DFT results

Q: What does DFT-PBEsol give for cubic TaRuAs (tantalum ruthenium arsenide) (F-43m, cubic)?
A: The net spin moment is 0.00 μB per atom.

Q: What does r2SCAN+rVV10 give for rhombohedral TbOBr (R-3m, rhombohedral) (temperature: 300)?
A: The lattice thermal conductivity along the most conductive direction at 300 K (dispersion-corrected r2SCAN) is 17.5 W/(m·K), the r2SCAN-BTE orientationally averaged lattice thermal conductivity at 300 K in the isotopically pure limit is 12.48 W/(m·K), the 4-phonon to total scattering rate ratio for heat-carrying modes (phonon BTE, r2SCAN, 300 K) is 7 % and the Λ_50 at 300 K (phonon BTE, r2SCAN) is 53.5 nm.